DFT results

| Crystal | Space group | Functional | Result |
|---|---|---|---|
| MgMnSe2 | R-3m | r²SCAN | theoretical density 4.83 g/cm3; decomposition energy ΔEd (compound minus competing phases) 37 meV/atom; E_coh 3.67 eV per atom |
| La5AsTe4 | No. 139 | r²SCAN | theoretical density 6.37 g/cm3; decomposition energy ΔEd (compound minus competing phases) 23 meV/atom; E_coh 5.00 eV per atom; DOS at the Fermi level 0.58 per eV per atom |
| IOF3 | P212121 | r²SCAN+D4 | theoretical density 4.34 g/cm3; decomposition energy ΔEd (compound minus competing phases) 5 meV/atom |
| YCu2Ge2 | No. 139 | r²SCAN+rVV10 | theoretical density 7.27 g/cm3; decomposition energy ΔEd (compound minus competing phases) -52 meV/atom; E_coh 4.72 eV per atom; DOS at the Fermi level 0.22 per eV per atom |